r²SCAN predicts that Au2CuZn (P4/mmm) has a density of 14.40 g/cc, an average nearest-neighbor distance of 2.688 angstrom, a cell length a of 3.107 angstrom, a unit-cell edge length c of 6.243 angstrom and a ⟨d_NN⟩ (Cu site, 12-fold coordination) of 2.823 angstrom.